When Ca$_{3}$SnBr$_{8}$ [R$\bar{3}$m] is calculated with r2SCAN+rVV10 shifted to the HSE06 gap, the lowest photon energy with direct absorption coefficient α$_{dir}$ ≥ 1 μm⁻¹ is 4.17 eV, the theoretical absorption onset relative to the band gap is 0.32 eV, the lowest photon energy with direct absorption coefficient α$_{dir}$ ≥ 10 μm⁻¹ is 4.22 eV, the direct absorption coefficient at 589 nm is 0.00 per μm and the ideal solar cell efficiency η (thickness L = 0.5 μm, direct absorption) is 0.0 %.

When Rb6BrF5 [C2/m] is calculated with r2SCAN+rVV10, the EFG tensor eigenvalue V$_{zz}$ for Br is -0.65 ×10²¹ V/m², the EFG asymmetry (Br) is 0.39, the Br NQCC (absolute value) is 4.85 MHz and the highest nuclear quadrupole resonance frequency of bromine is 2.48 MHz.

When Mg$_{2}$AgGe [P4/mmm] is calculated with r2SCAN, the L* is 92, the a* coordinate in CIELAB color space is 2, the b* coordinate in CIELAB colour space is 6 and the CIE 1976 a,b chroma is 7.

When CaZnSi [Pnma] is calculated with r2SCAN, the Zn NQCC (absolute value) is 13.9 MHz, the highest nuclear quadrupole resonance frequency of zinc is 4.16 MHz, the EFG tensor eigenvalue V$_{zz}$ for Si is -1.42 ×10²¹ V/m² and the EFG asymmetry (Si) is 0.95.